Simulation summary

(111) surface of germanium with every outermost atom terminated by a single hydrogen atom, etch step (*Ge)SiH2F → *GeF + SiH2(g) (SiH2 leaving), cell area 1.25 nm² by r2SCAN+rVV10 (remark: its k-points omit Γ, so the gap may be too wide; other bonds change too) → vacuum-referenced energy of the slab's highest occupied state after reaction and desorption of any volatile product -4.99 eV, vacuum-aligned lowest unoccupied level of the product slab, free of gaseous products -3.51 eV
α-cristobalite SiO2(101) at a hydroxyl coverage of 4.9 nm⁻² (one OH per silanol Si), reaction O-SiH3* + MeOH → O-SiH2(OMe)* + H2 (co-reactant's ligand exchange; following O-H* + SiH3(NiPr2) → O-SiH3* + HNiPr2; the grafted Si is bonded to one O of the surface), cell area 1.63 nm² by r2SCAN+rVV10 → vacuum-referenced highest occupied level of the reacted slab once any volatile product has desorbed -7.52 eV, lowest unoccupied energy level of the product slab with respect to vacuum, without any gaseous by-product -1.24 eV, outward dipole of the supercell after the reaction and removal of any gaseous by-product, minus that of the pre-reaction surface 0.20 e Å